Calculated properties

amorphous indium-zinc oxide (1:2 In:Zn), O atom (bonded to 1 In and 3 Zn; 3.52 Å from the defect) at an O vacancy holding one H (charge -1; as H on metal; the missing O was bonded to 2 In and 2 Zn; nearest metals Zn at 1.9 Å, In at 2.1 Å, Zn at 2.4 Å, In at 2.5 Å and Zn at 2.9 Å)
functional: LAK on r2SCAN geometries
remark: such values missed their lab check; a learned potential made the glass; it may ionize in a larger cell; metals trap two of the electrons, and in HSE06 such forms are almost never as stable as charge +1; includes a lasting rearrangement of the glass
quadrupole coupling C_Q of ¹⁷O: -1.69 MHz